gaseous Hf(OH)2 (name: dihydroxohafnium) was studied in binary-encounter-Bethe (BEB) theory on G0W0 levels//ωB97X-D3(BJ) (remark: not checked against measurements), where its total electron-impact ionization cross section at 50 eV equals 9.59 Å², its total electron-impact ionization cross section at 70 eV equals 9.87 Å², its total electron-impact ionization cross section at 100 eV equals 9.51 Å², its total electron-impact ionization cross section at 200 eV equals 7.59 Å², its total electron-impact ionization cross section at 500 eV equals 4.52 Å² and its total electron-impact ionization cross section at 1000 eV equals 2.76 Å².
Within r²SCAN with half a core hole, an O atom (neighbours Zn at 2.13 Å (which has 4 O), In at 2.16 Å (6 O), In at 2.16 Å (5 O), In at 2.24 Å (6 O); 1.73 Å from the defect) at an O vacancy (charge +2; the missing O was bonded to 3 In and 1 Zn; nearest metals Zn at 2.0 Å, In at 2.4 Å, In at 2.5 Å, In at 2.6 Å and In at 3.3 Å) in amorphous In-Zn-O with In:Zn = 2:1 (remark: such values missed their lab check; a learned potential made the glass) is found to have a shift of the onset of the O K-edge absorption (relative to the same atom without the defect) of 0.18 eV and a shift of the centroid of the O K-edge absorption (relative to the same atom without the defect) of -0.51 eV.
The band of the symmetric Hf-O stretch of OH bonded to two Hf (2 modes per cell) at the reacting site before the step O-H* + O-Hf(OH)3* → (O)2Hf(OH)2* + H2O (earlier: HfCl4 binds at O-H and loses Cl as HCl, then H2O replaces the grafted group's Cl with OH, releasing HCl (three times)) on hydroxylated monoclinic HfO₂(-111) with terminal and bridging OH densities of 2.3 and 2.3 nm⁻² respectively (cell area 1.3 nm²) was studied in rev-vdW-DF2 (remark: not checked against measurements; less sure, as it couples to atoms that were held), where its infrared intensity (per cell, field normal to the surface) equals 4.0 km/mol.
the reaction HCOOH* → HCOO* + H* on Ru(0001) precovered with 2.9 TMM per nm² (1.02 nm² cell, tmm: trimethylenemethane) was studied in r²SCAN+rVV10//rev-vdW-DF2 (remark: the same calculation in rev-vdW-DF2 missed its lab check on clean surfaces' barriers; the barrier may be too high, as the path starts above the reactants' lowest state), where its activation barrier from the adsorbed reactant equals 0.56 eV, its reverse activation barrier from the separately adsorbed products equals 1.55 eV and its energy of the transition state less that on the clean surface, both relative to the gas equals 0.39 eV.